H-covered Si(001)-2×1, reaction GeH3SiH3(g) + H* → SiH3* + GeH4(g) (exchange with a surface group; the molecule's Si atom gives one of its own H atoms to the leaving group, and takes the surface's) at a surface Ge atom next to Si, 2.36 nm² cell by rev-vdW-DF2//r2SCAN+rVV10 (remark: not checked against measurements) => intrinsic activation energy (adsorbed state to transition state) 1.83 eV, E(TS) − E(separated reactants) 1.45 eV, transition-state energy relative to the adsorbed products 1.90 eV, overall activation energy (maximum energy increase from any state to any later state, including desorption) 1.83 eV
V_O + F near the interface of a-ZrO₂ on a-Al₂O₃, 0.1 angstroms inside the Al₂O₃ (amorphous) from interface 1 by hybrid DFT (HSE06) (remark: one site in one model; this method missed its lab check) => isotropic 91Zr hyperfine parameter at the most spin-polarized atom in charge state 0 -21.2 MHz
(1̄11)-oriented monoclinic HfO₂ with a hydroxylated surface holding 2.3 terminal OH, 2.3 bridged OH and 2.3 H₂O per square nanometre, surface O atom (bonded to 2 Hf, and to Si of the adsorbate; 1.2 Å below the adsorbate-free surface's top heavy atom) beside reacted Si2Cl6 (split into Cl4Si2 (on O) and 2 × Cl (on Hf)), θ = 0.76 nm⁻² by PBEsol ΔSCF on r2SCAN+rVV10 geometries (remark: its lab check passed, but had no case like this; other products may be lower) => O 1s binding energy (referenced to the vacuum level of the adsorbate-free surface, calibrated to one measured line) 535.91 eV, ΔEB(O 1s) relative to the substrate line 1.03 eV
Si₃Ge in the P-4m2 structure with 0.521% substitution of Si by Al (1.9×10²⁰ cm⁻³), ordered (non-random) alloy, ordered array of neutral dopants, site adjacent to 2 Si and 2 Ge atoms, undoped-host r2SCAN cell, site point group C2v, SOC off by DFT (r2SCAN) (remark: not checked against measurements; another form is close in energy, and other methods may prefer it) => zone-folding-corrected Fermi velocity ratio vF(doped)/vF(undoped band) 0.98, unfolded spectral weight at the Fermi level 82 %, Al contribution to the band at the Fermi level 1.5 %, pre-doping band weight on the replaced atom at EF 0.3 %